First-principles data

formula, symmetry, system, lab value, method, remark, ω_max(Γ) [cm^-1]
CaTiCl6, R-3, -, -, DFT-PBEsol, without LO-TO splitting, 330
Ta-W-Mo compound Ta3W2Mo, Cmmm, -, -, PET-MAD-S 1.6 (machine-learned potential), without LO-TO splitting, 206
GaAlPAs, P3m1, "(0001) plane strained biaxially by +3%, remaining dimensions unchanged", -, DFT-PBEsol, without LO-TO splitting, 382
C18Br6, Fdd2, P = 4.5 GPa, -, rVV10, without LO-TO splitting, 2174
AgGa4AlSe8 (silver gallium aluminum selenide), P-42m, -, -, MACE-MPA-0+D3(BJ) (machine-learned potential), without LO-TO splitting, 349
hcp Mg, P63/mmc, +1% biaxial strain in the (0001) plane, "unstrained Mg (hcp, P63/mmc): highest zone-centre phonon = 7.23 THz (290 K, Γ3+ mode, from force-constant fit to measured phonon data)", DFT-r2SCAN, "doubtful: the k-mesh, or the interpolation on it, may be too coarse; without LO-TO splitting", 265
SnSb2O6, P-31m, -, -, MACE-MPA-0 (machine-learned potential), without LO-TO splitting, 605
In2Al6As7Bi, P3m1, -, -, GFN1-xTB (tight binding), without LO-TO splitting, 340
PtC2O4, P2_1/c, -, -, DFT-PBEsol, without LO-TO splitting, 1603
VNi2Ga, P21/m, -, -, SevenNet-l3i5 (machine-learned potential), without LO-TO splitting, 265
Ti-W-Co-Ag compound TiWCo4Ag2, P-4m2, -, -, MACE-MPA-0 (machine-learned potential), without LO-TO splitting, 253
SrGeCl6, R-3m, -, -, PET-MAD-S 1.6 (machine-learned potential), without LO-TO splitting, 317
BeHgZn3S5 (beryllium mercury zinc sulfide), Imm2, -, -, PET-OMAD-S (machine-learned potential), without LO-TO splitting, 550
V2PdAsS4, P312, -, -, PET-MAD-S 1.6 (machine-learned potential), without LO-TO splitting, 481
Fe-Pt-Pd-Ir compound Fe6PtPdIr2, P4mm, -, -, MACE-MPA-0 (machine-learned potential), not the ground state; without LO-TO splitting, 248
Co2PdFe9, P4/mmm, -, -, EAM (force field), without LO-TO splitting, 314